{"compound": "BiGe₂S₂SbTe₃", "space_group": "Cm, no. 8", "method": "r2SCAN+rVV10", "hole eff. mass (directional harmonic avg.) [m0]": 0.430}
{"compound": "OSn", "space_group": "Pca2₁, no. 29", "method": "rVV10", "hole eff. mass (directional harmonic avg.) [m0]": 1.186}